Calculated properties

•N≡Ga3 dangling bond with an added F, near the interface of SiO₂ on polar-face Al₀.₂₅Ga₀.₇₅N, interface 2 (SiO₂ on N-polar Al₀.₂₅Ga₀.₇₅N(0001̄)), 1.1 Å into the Al₀.₂₅Ga₀.₇₅N by HSE06 (remark: one site in one model; one charge is only metastable; a lower structure may be missing; the carrier is trapped on other atoms nearby; this method missed its lab check) → transition level above valence band of Al0.25Ga0.75N (+2/+1) -0.12 eV
H interstitial near Si₃N₄ on both polar faces of Al₀.₂₅Ga₀.₇₅N, 2.0 Å into the amorphous Si3N4 from interface 2, the N face, (000-1), of Al0.25Ga0.75N against Si3N4, bonded to 1 N at charge +1, bonded to 1 N at charge -1 by HISS (remark: one site in one model; includes a wider rearrangement of the stack; the defect moves or rebonds away from this site; the H stays a proton, with its electrons on the stack's own atoms; not converged with the cell's size; the same calculation in HSE06 missed its lab check) → transition level above valence band of Al0.25Ga0.75N (+1/-1) 2.73 eV
nitrogen vacancy near the Al₂O₃/Al₀.₂₅Ga₀.₇₅N(0001) interface, in Al₀.₂₅Ga₀.₇₅N, 6.1 Å from interface 2 (Al₀.₂₅Ga₀.₇₅N (0001̄), N face, against Al₂O₃), 1 Al + 3 Ga neighbours by HISS (remark: one site in one model; a metastable level in HSE06; the same calculation in HSE06 missed its lab check) → transition level above valence band of Al0.25Ga0.75N (+3/+2) 1.22 eV, transition level above valence band of Al0.25Ga0.75N (+2/+1) 1.05 eV